{"compound": "Mg2Zn2SSe3", "space_group": "P3m1", "system": "-1% biaxial strain in the (0001) plane", "method": "DFT (PBEsol)", "lattice constant a [Å]": 3.998, "lattice constant c [Å]": 13.33, "density [g/cm³]": 4.034, "mean distance to the nearest neighbour [Å]": 2.430, "shortest distance from Zn to its first shell of neighbours [Å]": 2.320, "longest distance from Zn to its first shell of neighbours [Å]": 2.451}
{"compound": "BiSb₅Se₃Te₆", "system": "two-dimensional crystal, uniaxial Δa/a_0 = -1.5%, with a the shortest lattice vector", "method": "revPBE+D3(BJ)", "ionization potential [eV]": 4.87}